DFT results

[HSE06 hybrid DFT] hexagonal molybdenum disilicide, Agᵢ center: d_NN(Ag–Si) at q = +1 = 2.19 Å, d_NN(Ag–Si) at q = -1 = 2.22 Å
[DD-RSH-CAM] diamond cubic silicon, Agᵢ center: d_NN(Ag–Si) at q = +1 = 2.49 Å